Calculated properties

crystal, method, remark, effective work function [eV]
"a-ZrO₂ covered by largely disordered PdTi, with 7 interfacial O atoms per nm²", DFT-r2SCAN, a learned potential made the glass; this method failed its lab check, 3.831